DFT results

Calculations on FePb2C6P6 [P-3] with r2SCAN+rVV10 yield a density ρ of 3.621 g/cm³, a mean nearest-neighbor separation of 1.799 angstrom, an a-axis length of 7.675 angstrom, a unit-cell edge length c of 6.547 angstrom and an average distance from the P site to its first coordination shell of 1.604 angstrom. With MACE-MPA-0 (machine-learned potential), we obtain for Sn2K2O5 [C2/m] an atomic volume of 19.0 Å^3/atom. Calculations on WSnTe4 [Cm] with r2SCAN+rVV10 yield an E_form of 0.07 eV atom⁻¹. With DFT (r2SCAN), we obtain for Li3RhH6 [C2/m] an atomic volume of 7.8 Å^3/atom. With DFT (PBEsol), we obtain for ZrSiC2 [Pmm2] an E_form of 0.36 eV atom⁻¹. With DFT (r2SCAN), we obtain for Co2Ni2Mo3Ta [Fmm2] a density of states within about 0.2 eV of the Fermi energy of 0.717 states/eV per atom. With DFT (PBEsol), we obtain for CoScC [P42/mmc] (spins ferromagnetic) an E_form of -0.38 eV atom⁻¹. With SOGGA, we obtain for MgSnTe2 [P4/nmm] (remark: doubtful) a RI at 589 nm of 3.970.